Computed values

When an O atom (bonded to 3 In and 1 Ga; 3.09 Å from the defect) at an O vacancy (charge +2; the missing O was bonded to 1 In, 1 Ga and 1 Zn; nearest metals In at 2.1 Å, Ga at 2.1 Å, Zn at 2.4 Å, In at 3.2 Å and Ga at 3.3 Å) in amorphous indium gallium zinc oxide with an atomic ratio of In:Ga:Zn = 3:1:1 is calculated with HSE06 on r2SCAN geometries (remark: such values missed their lab check; a learned potential made the glass; the sign means little, as η is near 1), the quadrupole coupling C_Q of ¹⁷O is 3.41 MHz.
We ran hybrid DFT (HSE06) on an O vacancy with added 2 H near the interface of Al2O3 on GaN(0001) (1.1 Å into the amorphous Al2O3 from interface 1, the Ga face, (0001), of GaN against Al2O3) (remark: one site in one model; a metastable level; this method missed its lab check) and found that its transition level above valence band of GaN (+1/0) is 1.39 eV.
When a Ga atom (bonded to 5 O at 1.84 to 2.06 Å) in amorphous indium gallium zinc oxide with an atomic ratio of In:Ga:Zn = 1:2:1 (pristine, quenched model 7) is calculated with DFT (r2SCAN) (remark: such values missed their lab check; a learned potential made the glass), the quadrupole coupling C_Q of ⁷¹Ga is -13.9 MHz and the field-gradient asymmetry η is 0.89.
We ran r2SCAN + T-matrix and Boltzmann transport on gold replacing silicon in zincblende Ge0.5Si0.5 (ordered approximant, net defect charge +1 e, 1×10²⁶ defects/m³, e-ph scattering omitted) (remark: this method missed its lab check on dopants that give free carriers; rough, as its electronic state depends on the k-points; the real, disordered material conducts heat much less well; sensitive to a small gap between the defect's levels) and found that its mean phonon-defect scattering rate from the mass change alone (0.5 THz) is 0.057 ns⁻¹, its mean phonon-defect scattering rate from the mass change alone (1 THz) is 1.3 ns⁻¹, its mean phonon-defect scattering rate from the mass change alone (1.5 THz) is 14 ns⁻¹, its mean phonon-defect scattering rate from the mass change alone (2 THz) is 190 ns⁻¹, its mean phonon-defect scattering rate from the mass change alone (3 THz) is 55 ns⁻¹ and its mean phonon-defect scattering rate from the mass change alone (4 THz) is 38 ns⁻¹.
We ran ωB97X-V on the transition state of the gas-phase addition WOF4 + HF → W(OH)F5 (singlet path) and found that its magnitude of the imaginary frequency is 1129 cm-1 and its total Hirshfeld charge on the first reactant's atoms is 0.00 e.
We ran r2SCAN+rVV10 on the band of the C-H stretch of CH bonded to two C and two Mo (the lower in wavenumber of 2 such; one mode per cell) at the reacting site after the step C5H5* → C5H4* + H* (earlier: Cp is adsorbed alone) on clean Mo(110) (1.1 nm² supercell) (remark: such values missed their lab check in r2SCAN+rVV10; the product may have lower forms) and found that its harmonic wavenumber is 2800 cm-1 and its harmonic wavenumber with D in place of H is 2076 cm-1.
We ran RPBE//r2SCAN+rVV10 on the removal of one surface atom as GeH(g) on Ge(100)-(2×1), with one H on each dimer atom (1.28 nm² cell) (remark: not checked against measurements; an upper bound) and found that its removal energy (at the easiest site found, with any ligands taken from the surface) is 4.53 eV.
We ran r2SCAN+rVV10//rev-vdW-DF2 on the reaction Pt(CH3)2(Cp)* → Pt(CH3)(Cp)* + CH3* on Pt(111) (remark: this method puts whole depositions too far uphill; an adsorbate's ring lies on the surface, and has nearly left its metal) and found that its reaction energy (each species adsorbed separately) is -0.34 eV.
When a surface O atom (bonded to H and In, and to Al of the adsorbate; level with the adsorbate-free surface's top heavy atom) beside the adsorbed product of the step O-H* + O-AlEt2* → (O)2AlEt* + C2H6 (earlier: AlEt3 monomer binds at O-H and loses Et as C2H6) on non-crystalline InGaZnO4 carrying 6.9 OH per nm² of surface (areal coverage of 0.86 per square nanometer) is calculated with r2SCAN on r2SCAN+rVV10 geometries (remark: one small patch, and a learned potential made the glass; the surface is metastable, as it has a lower form; the product may have lower forms), the Bader charge of O (ground state) is -1.38 e and the Bader charge of O (with the core hole, counting its charge) is -0.87 e.
When the reaction NH3 → NH2* + H* (dissociative adsorption) on clean TiN(100) (surface cell area 1.16 nm²) is calculated with rev-vdW-DF2//r2SCAN+rVV10 (remark: r2SCAN+rVV10 missed its lab check on barriers; its electronic state is in doubt), the activation barrier (from the adsorbed state) is 1.07 eV, the transition-state energy (relative to the separated reactants) is 0.21 eV and the reverse barrier is 0.06 eV.
We ran r2SCAN+rVV10 on rescaled rev-vdW-DF2 geometries on one Sc atom filling a monovacancy 3.9 Å beneath the Pd(100) surface (remark: the same calculation in rev-vdW-DF2 missed its lab check on pure metals) and found that its substitution energy (Sc taken from solid Sc, Pd returned to solid Pd) is -3.88 eV.
We ran ωB97M-V/SMD//B3LYP-D4 on the aqueous oxidation of the Si-Si bond of SiF3-SiH2BH3⁻ (a cluster model of boron-doped silicon) by HO2⁻ (reactants plus 3 explicit H2O, etchant conc. 1 M, multistep oxidative route) (remark: this method missed its lab check; continuum solvation is poor at so high a charge) and found that its electronic energy of the reactant complex relative to the separated reactants is -25.2 kJ/mol, its electronic energy of the intermediate relative to the separated reactants (adduct) is -86.0 kJ/mol, its electronic energy of the second transition state relative to the separated reactants (Si-O forms, Si-Si breaks, O-O breaks and H transfer) is -35.1 kJ/mol and its electronic energy of the product complex relative to the separated reactants is -649.8 kJ/mol.
When SiCl4* → SiCl3* + Cl* on Si-terminated tetragonal MoSi2(112) with 8.1 Cl/nm² preadsorbed (1.24 nm² surface supercell) is calculated with harmonic transition-state theory on RPBE//rev-vdW-DF2 (remark: the surface itself rearranges; the layer has a lower arrangement that the search missed; the saddle has no imaginary mode on a rigid slab; the layer rearranges into a higher form than its reference, and a lower one may exist; may include a further rebuilding of the surface; the saddle is mainly another motion than the bond's breaking; may be too fast, as any rise to the separated fragments isn't counted; the reactant is unbound in this method, so this means little), the log10 of the forward rate constant in s⁻¹ (200 °C) is -27.4, the log10 of the forward rate constant in s⁻¹ (300 °C) is -20.5 and the log10 of the forward rate constant in s⁻¹ (400 °C) is -15.7.
We ran PBEsol ΔSCF on r2SCAN+rVV10 geometries on a C atom (bonded to 3 H and Si; one of 3 alike) of intact adsorbed SiMe4 on HfO2(001) (monoclinic, clean surface) (areal coverage of 0.95 per square nanometer) (remark: its lab check passed, but had no case like this; the surface is metastable, as it has a lower form) and found that its core-level C 1s binding energy (from the vacuum level of the adsorbate-free surface, calibrated to one measured line) is 289.68 eV.
We ran G0W0@ωB97X-D3(BJ)//ωB97X-D3(BJ) on gaseous ReCl5 (name: rhenium pentachloride) (remark: not checked against measurements) and found that its binding energy of occupied level 7 (counted from the highest, with levels of like energy grouped) is 13.5 eV, its binding energy of occupied level 8 (counted from the highest, with levels of like energy grouped) is 14.1 eV, its binding energy of occupied level 9 (counted from the highest, with levels of like energy grouped) is 14.3 eV, its binding energy of occupied level 10 (counted from the highest, with levels of like energy grouped) is 14.9 eV, its binding energy of occupied level 11 (counted from the highest, with levels of like energy grouped) is 14.9 eV and its binding energy of occupied level 12 (counted from the highest, with levels of like energy grouped) is 15.2 eV.
When the reaction H* + H* → H2(g) (recombinative desorption; both atoms leave one Si atom) with both atoms from the first of two neighbouring top atoms that aren't dimerised (SiH-H and SiH-H) on strained Si(001)-2x1:H (−1.5% in-plane, negative for compression) (surface cell area 2.29 nm²) is calculated with r2SCAN+rVV10, the zero-point correction to the activation barrier is -0.06 eV.
When Al0.67Sc0.33N:P (wurtzite, 2.08% of anion sites substituted) (stress-free, single Al32Sc16PN47 special quasirandom structure, collective polarization reversal through the hexagonal-BN-like intermediate) is calculated with r2SCAN+rVV10, the volume per cation site (at the transition state) is 22.21 Å³, the c/a ratio (at the transition state) is 1.268 and the calculated band gap (at the transition state) is 1.61 eV.
We ran r2SCAN+rVV10 on Sn(NMe2)4 adsorbed on a free monolayer of h-BN (molecularly adsorbed at 0.74 per nm²) and found that its deformation energy of the surface is 0.01 eV, its deformation energy of the adsorbate is 0.14 eV, its interaction energy of the deformed adsorbate and surface is -0.79 eV and its nonlocal dispersion term of the adsorption energy is -0.53 eV.
We ran RPBE//rev-vdW-DF2 on H abstraction from CH3CH2I* forming CH3CHI* and H* on Rh(111) functionalized with 1.9 acac per nm² (1.57 nm² cell, acac: acetylacetonate) (remark: any barrier to entering the layer is left out) and found that its energy of the transition state relative to the gas-phase reactant is 1.29 eV.
We ran PBEsol ΔSCF on r2SCAN geometries on the aluminum-indium pair (Al_Ga–In_Ga) in wurtzite gallium(III) nitride (P63mc) (charge 0, atom: In with 4 N at 2.11 Å, part of the defect) (remark: such values missed their lab check, which had only other elements) and found that its core-level In 3d binding-energy shift (relative to In on Ga's site at charge 0) is 0.02 eV.
When the reactant complex of the gas-phase abstraction V(N(CH3)2)4 + CH3 → V(CH3NCH2)(N(CH3)2)3 + CH4 (triplet electronic state) is calculated with ωB97X-D3(BJ), the entropy at 298 K and 1 bar relative to the separated reactants is -95.6 J/(mol K), the total Hirshfeld charge on the first reactant's atoms is 0.01 e and the net spin population on the first reactant's atoms is 1.02.
When N on O's site with added F near the interface of amorphous SiO2 on amorphous InGaZnO4 (model 2) (depth in a-InGaZnO4 = 1.5 Å, relative to interface 1) is calculated with TASK (remark: one site in one model; shallow levels aren't counted; includes a wider rearrangement of the stack; a more oxidized form may be more stable; its depth differs with its charge), the stable charge with the Fermi level at the VBM of amorphous InGaZnO4 is 4 e and the stable charge with the Fermi level at the CBM of amorphous InGaZnO4 is -2 e.
When an adlayer of C2H5 on the Al-terminated (110) surface of D0₂₃-type ZrAl3 (1.47 nm² surface supercell) is calculated with RPBE//rev-vdW-DF2 (remark: not checked against measurements; the surface itself rearranges; may be far too high, as forms that rebuild the surface were set aside), the mean formation energy per adsorbate (7.5 per nm², against CH4(g) and H2(g)) is 2.14 eV.
We ran HSE06+D3(BJ)//r2SCAN+rVV10 on a single V adatom on bare α-quartz SiO2(0001), closed by siloxane bridges (remark: the same calculation in r2SCAN+rVV10 missed its lab check on metal adatoms; D3's coefficients switch near this geometry) and found that its adsorption energy from the free atom (negative if bound) is -0.380 eV.